Calculated properties

Calculations on Ta on the Zr site in rhombohedral CrV3Zr2 [R-3m] (site fraction 1/8) with r2SCAN yield a density of states within about 0.4 eV of the Fermi level of 1.266 states/eV per atom.